Simulation summary

When La2Zn3Ga2 (C2/m) is calculated with r²SCAN, the formation energy from the elements is -0.50 eV/atom.
We ran mBEEF on Sr3Ta2O8 (R-3m) (remark: doubtful) and found that its harmonic mean of the directional hole effective masses is 2.400 mₑ.
We ran LDA on ordered Mg$_{0.5}$Cd$_{0.5}$Sn$_4$Te$_5$ (P4/m) (remark: doubtful: it includes the strain energy of another functional's geometry) and found that its E$_{mix}$ (ref. CdSn$_4$Te$_5$ and MgSn$_4$Te$_5$, both I4/m) is 0.504 meV atom⁻¹.
We ran r2SCAN+rVV10 on MgPb$_2$S$_2$Se (P3m1) and found that its harmonic mean of the directional hole effective masses is 0.232 mₑ.
When Sr substituting for Ba in BaMnCO3F2 (P63/m) (1 in 6) is calculated with PBEsol, the total magnetic moment per cell is 30 μB and the maximum local spin moment is 4.192 μB.
We ran r2SCAN+SOC on AgAuGaSc (F$\bar{4}$3m) and found that its electronic DOS in a window of about ±0.2 eV centered on the Fermi energy is 0.352 states/eV per atom and its average v$_F$ is 6.459 10⁵ m/s.
When a neutral sulfur vacancy (site 5 of 9) in ordered Hf$_{0.6}$Zr$_{0.4}$S$_{1.8}$Se$_{0.2}$ (P3m1) (45-atom host supercell) is calculated with r2SCAN+D3(BJ) (remark: doubtful: the moment doesn't fit the electron count, so bands are partly filled on this k-mesh), the total magnetic moment per cell is 1.81 μB and the maximum local spin moment is 0.306 μB.
When ordered FeAsTe$_{0.75}$Se$_{0.25}$ (P1) is calculated with HSE06, the average volume per atom is 17.1 Å3/atom.